Calculated properties

When the reaction CH3* → CH2* + H* on Al/Rh-terminated RhAl(110) precovered with 7.9 CH3 per nm² (1.01 nm² cell) is calculated with rev-vdW-DF2 (remark: not checked against measurements), the Δ_rE for separately adsorbed species is 0.26 eV.

When dissociation of adsorbed CH3NC(CH2)NCH2 into adsorbed CH3NC(CH2)N and CH2 on the (101) surface of θ-CuAl2, Al/Cu-terminated is calculated with rev-vdW-DF2 (remark: not checked against measurements), the Δ_rE for separately adsorbed species is -0.27 eV.

We ran r2SCAN+rVV10 on the reaction PHC(CH3)3* → PH* + H* + CH2C(CH3)2(g) (β-hydride elimination; the group's β H atom goes to a surface P atom that is bonded to its site) at two bonded surface atoms (Ga-PHC(CH3)3 and P-H) on otherwise unpassivated GaP(110) surface (periodic surface cell, 1.25 nm²) (remark: not checked against measurements) and found that its reaction energy to the separated products is 1.72 eV, its pre-desorption reaction energy (to adsorbed products) is 1.25 eV and its energy needed to release the adsorbed product into the gas phase is 0.47 eV.

When the reaction Al(Me-amd)(C2H5)2* → Al(Me-amd)(C2H5)* + C2H5* on Al-terminated Ni2Al3(10-11) (Me-amd: N,N'-dimethylacetamidinate) is calculated with RPBE//rev-vdW-DF2 (remark: this method puts whole depositions too far uphill), the Δ_rE for separately adsorbed species is -0.95 eV.

We ran r2SCAN on r2SCAN+rVV10 geometries on the reaction S-S + NH3 → S-NH2 + H-S of one molecule with one S-S bond in amorphous GeS2 (mean over 3 typical bonds) (remark: the same calculation in r2SCAN+rVV10 missed its lab check on reaction energies; a learned potential made the glass; many such bonds gave no path; at some sites it includes a lasting rearrangement of the glass) and found that its ΔE_r with respect to the isolated gas molecule and the empty glass host (exothermic if < 0) is 0.61 eV.

We ran PBE0-D3(BJ) on r2SCAN+rVV10 geometries on the reaction Hf-O + HCl → Hf-Cl + H-O of one molecule with one Hf-O bond in amorphous phase of Hf2Si2O5N2 (lowest among the bonds of this kind examined) (remark: the same calculation in r2SCAN+rVV10 missed its lab check on reaction energies; a learned potential made the glass; the search is unsure in glasses with a metal; the attacked bond doesn't fully break) and found that its ΔE_r with respect to the isolated gas molecule and the empty glass host (exothermic if < 0) is -1.89 eV.

We ran r2SCAN+rVV10 on the reaction SiH2Cl* + H* → SiH2* + HCl(g) (elimination from an adsorbed fragment; the group's Cl leaves with the other site's H, and its Si atom bonds to that site) at an atom of a step's edge and a top atom bonded to it (Si-SiH2Cl and C-H) on otherwise H-passivated 4H-SiC(000-1) surface with bilayer-high steps (periodic surface cell, 2.62 nm²) (remark: not checked against measurements) and found that its reaction energy to the separated products is 3.01 eV, its pre-desorption reaction energy (to adsorbed products) is 2.70 eV and its energy needed to release the adsorbed product into the gas phase is 0.31 eV.

We ran RPBE//rev-vdW-DF2 on the CH3CH2OH* → CH3CHOH* + H* step on the (0001) facet of Ru precovered with 1.3 DMBD per nm² (1.59 nm² cell, dmbd: 2,3-dimethylbutadiene) (remark: not checked against measurements) and found that its Δ_rE for separately adsorbed species is 0.25 eV.

We ran PBE0-D3(BJ) on r2SCAN+rVV10 geometries on the reaction Zn-O + H2S → Zn-SH + H-O of one molecule with one Zn-O bond in amorphous phase of InGaZnO4 (at one 2 Å bond picked for a low transition state, with the attacked Zn bonded to 4 O, and the leaving O to 1 Ga, 2 Zn and 1 In at angles of 111°, 120° and 122° to the bond) (remark: the same calculation in r2SCAN+rVV10 missed its lab check on reaction energies; a learned potential made the glass; other bonds change too; the search is unsure in glasses with a metal; the molecule falls apart with next to no barrier) and found that its ΔE_r with respect to the isolated gas molecule and the empty glass host (exothermic if < 0) is 0.19 eV.

We ran optB88-vdW//rev-vdW-DF2 on the reaction H2O* → OH* + H* on Mo(110) precovered with 1.7 PhEt per nm² (1.75 nm² cell, PhEt: ethylbenzene) (remark: not checked against measurements; the search may have missed a lower arrangement of the layer) and found that its Δ_rE for separately adsorbed species is -1.39 eV.

We ran rev-vdW-DF2 on the reaction HCl* → Cl* + H* on Si/Ti-terminated Ti5Si3(0001) (remark: not checked against measurements; the program warned about an electronic state) and found that its Δ_rE for separately adsorbed species is -3.69 eV.

We ran RPBE//r2SCAN+rVV10 on the reaction Br* + H* → HBr(g) (recombinative desorption) at facing atoms of two dimer rows (Si-Br and Ge-H) on otherwise H-covered Si(001)-2×1 (2.36 nm² cell) (remark: not checked against measurements) and found that its reaction energy to the separated products is 2.51 eV.

When the reaction Sn-O + HBr → Sn-Br + H-O of one molecule with one Sn-O bond in amorphous phase of SnO2 (one scissile bond of 1.93 Å selected for a low-lying transition state, with 5 O around the target Sn and 2 Sn around the leaving O, whose other bond is at 128° to it) is calculated with rev-vdW-DF2 on r2SCAN+rVV10 geometries (remark: the same calculation in r2SCAN+rVV10 missed its lab check on reaction energies; a learned potential made the glass; the search is unsure in glasses with a metal; the molecule falls apart with no barrier; the attacked bond doesn't fully break), the ΔE_r with respect to the isolated gas molecule and the empty glass host (exothermic if < 0) is 0.69 eV.

When the reaction Ti-O + NH3 → Ti-NH2 + H-O of one molecule with one Ti-O bond in amorphous phase of TiSi2O6 (lowest among the bonds of this kind examined) is calculated with r2SCAN+rVV10 (remark: this method missed its lab check on reaction energies; a learned potential made the glass; the search is unsure in glasses with a metal), the ΔE_r with respect to the isolated gas molecule and the empty glass host (exothermic if < 0) is -1.06 eV.

When the reaction Si-C + HCl → Si-Cl + H-C of one molecule with one Si-C bond in Si42C10O64 model of amorphous silicon oxycarbide containing 9 at.% carbon and no hydrogen (attack at Si bearing 2 O and 2 C, at one 1.97 Å bond selected for a low-energy TS, leaving C attached to 4 Si with its other bonds at 84°, 104° and 129° to this one) is calculated with PBE0-D3(BJ) on r2SCAN+rVV10 geometries (remark: the same calculation in r2SCAN+rVV10 missed its lab check on reaction energies; the glass is a bond-switching model), the ΔE_r with respect to the isolated gas molecule and the empty glass host (exothermic if < 0) is 0.23 eV.

We ran HSE06-D3(BJ)//r2SCAN+rVV10 on the reaction AlMe3 → AlMe2* + Me* (dissociative adsorption) on bare monoclinic WO3(001) (1.08 nm² cell) (remark: not checked against measurements; charge probably enters the slab's conduction band, so it's sensitive to the k-mesh and method; its electronic state is in doubt) and found that its reaction energy ΔE, separated reactants → product, at the most favorable site found is -1.90 eV.

When the etch step CHF3(g) → CHF2 (on 1 O and 2 Sr) + F (on 4 Sr and 1 Ti), with the surface's Ti-O, Sr-O and Sr-O parted (CHF3 breaking its C-F bond) on bare tetragonal SrTiO3(001), SrO-ended (1.21 nm² cell) is calculated with r2SCAN+rVV10 (remark: not checked against measurements), the energy of the product relative to the separated reactants is -3.21 eV.

When the reaction TaHCp2(NH)* → TaCp2(NH)* + H* on N-terminated ε-TaN(10-11) is calculated with RPBE//rev-vdW-DF2 (remark: this method puts whole depositions too far uphill), the Δ_rE for separately adsorbed species is -0.54 eV.

We ran rev-vdW-DF2 on the reaction of adsorbed Al(CH3)2 with adsorbed CuCl to form adsorbed Al(CH3)2Cl and an adsorbed copper atom on Al/Cu-terminated η2-CuAl(001), with cell axes ordered b < c < a (remark: this method puts whole depositions too far uphill) and found that its Δ_rE for separately adsorbed species is 0.05 eV.

When the reaction TiCpCl3* → TiCpCl2* + Cl* on Si/Ti-terminated C54-TiSi2(131) (axes a < b < c) is calculated with RPBE//rev-vdW-DF2 (remark: this method puts whole depositions too far uphill), the Δ_rE for separately adsorbed species is -1.76 eV.

We ran rev-vdW-DF2 on the reaction SiH2Cl2* → SiH2Cl* + Cl* on Si-terminated tetragonal WSi2(112) precovered with 18.5 W per nm² (1.24 nm² cell) (remark: not checked against measurements; the surface itself rearranges; an adsorbed state may be short-lived; it may split as it lands; the layer is metastable) and found that its Δ_rE for separately adsorbed species is -1.18 eV.

We ran HSE06-D3(BJ)//r2SCAN+rVV10 with a CCSD(T) cluster correction on the etch step (*O)3Si(NH2) + HCl(g) → (*O)2SiCl(NH2) + *OH (HCl breaking the Si-O back bond) on α-cristobalite SiO2(101) with 4.9 NH2 per nm² (1.63 nm² cell) (remark: not checked against measurements; the surface is metastable, as it has a lower form) and found that its energy change on forming the product from the separated reactants is 0.88 eV.

We ran rev-vdW-DF2 on the surface reaction PFO_ads → PF_ads + O_ads on single-crystal Co(0001) (remark: not checked against measurements) and found that its Δ_rE for separately adsorbed species is -0.28 eV.

We ran rev-vdW-DF2 on the splitting of adsorbed dimethyl(cyclopentadienyl)aluminium into methyl(cyclopentadienyl)aluminium and CH3, all adsorbed, on the mixed Al/Ru termination of RuAl(110) (remark: this method puts whole depositions too far uphill; an adsorbate's ring lies on the surface, and has nearly left its metal) and found that its Δ_rE for separately adsorbed species is -0.07 eV.

We ran r2SCAN+rVV10//rev-vdW-DF2 on the reaction Si3H8* → SiH3SiH2SiH2* + H* on Si-terminated PtSi(011) (axes b < a < c) precovered with 3.8 CH3 per nm² (cell cross-section 1.58 nm^2) (remark: not checked against measurements) and found that its Δ_rE for separately adsorbed species is -1.62 eV.

When the reaction Si-O + H2S → Si-SH + H-O of one molecule with one Si-O bond in amorphous phase of HfSiO4 (one typical bond, r(Si–O) = 1.66 Å, CN(attacked Si) = 4 O, CN(leaving O) = 1 Si + 2 Hf, θ at O = 100°, 101° relative to the bond) is calculated with r2SCAN+rVV10 (remark: this method missed its lab check on reaction energies; a learned potential made the glass; other bonds change too; the search is unsure in glasses with a metal), the ΔE_r with respect to the isolated gas molecule and the empty glass host (exothermic if < 0) is 1.40 eV.

We ran r2SCAN on r2SCAN+rVV10 geometries on the reaction In-O + H2S → In-SH + H-O of one molecule with one In-O bond in amorphous phase of In2O3 (mean from a sample of 3 typical bonds) (remark: the same calculation in r2SCAN+rVV10 missed its lab check on reaction energies; a learned potential made the glass; the search is unsure in glasses with a metal; many such bonds gave no path; at some sites the attacked bond doesn't fully break; at some sites it includes a lasting rearrangement of the glass) and found that its ΔE_r with respect to the isolated gas molecule and the empty glass host (exothermic if < 0) is 2.70 eV.

We ran r2SCAN+rVV10 on the reaction Cl* + H* → HCl(g) (recombinative desorption) at two top atoms that face each other across a trough (In-Cl and Sb-H) on otherwise clean InSb(110) (1.80 nm² cell) (remark: not checked against measurements) and found that its reaction energy to the separated products is 0.79 eV, its pre-desorption reaction energy (to adsorbed products) is 0.33 eV and its energy needed to release the adsorbed product into the gas phase is 0.46 eV.

When the reaction La-O + CH3OH → La-OCH3 + H-O of one molecule with one La-O bond in amorphous phase of La2Si2O7 (lowest among the bonds of this kind examined) is calculated with r2SCAN on r2SCAN+rVV10 geometries (remark: the same calculation in r2SCAN+rVV10 missed its lab check on reaction energies; a learned potential made the glass; the search is unsure in glasses with a metal; the attacked bond doesn't fully break), the ΔE_r with respect to the isolated gas molecule and the empty glass host (exothermic if < 0) is -0.66 eV.

We ran optB88-vdW//rev-vdW-DF2 on the dissociation of SiBr3I* into SiBr2I* and Br* on the Si-terminated HfSi(210) surface (lattice parameters b < c < a) (remark: not checked against measurements; an adsorbate has partly split; a pose with a barely broken bond is lower) and found that its Δ_rE for separately adsorbed species is -0.96 eV.

We ran optB88-vdW//rev-vdW-DF2 on the reaction cyclo[CCCH2CH2CCHCH2CH2]* → cyclo[CCCH2CH2CCCH2CH2]* + H* on Ir(100) (remark: not checked against measurements) and found that its Δ_rE for separately adsorbed species is -0.50 eV.

We ran RPBE//rev-vdW-DF2 on the reaction Al(CH3CH(CH2)CH3)2* + ZrCpCl3* → Al(CH3CH(CH2)CH3)2Cl* + ZrCpCl2* on Al-terminated D023-ZrAl3(110) (remark: this method puts whole depositions too far uphill) and found that its Δ_rE for separately adsorbed species is -0.42 eV.